Calculated properties

Mg4In2Bi [Cmcm] | DFT (r2SCAN) | Re(ε) at 633 nm -11 | imaginary part of the relative permittivity at 633 nm 29